Computed values

Formula & Space group & Case & Theory & Defect formation enthalpy ΔH$_{f}$ [eV] \\
\hline
ordered In$_{0.875}$Ga$_{0.125}$Se$_{0.875}$S$_{0.125}$ & Pm, monoclinic & neutral indium vacancy defect (site 5 of 7), 32-atom host supercell, chemical potentials taken from the elemental phases & r²SCAN+D3(BJ) & 2.94 \\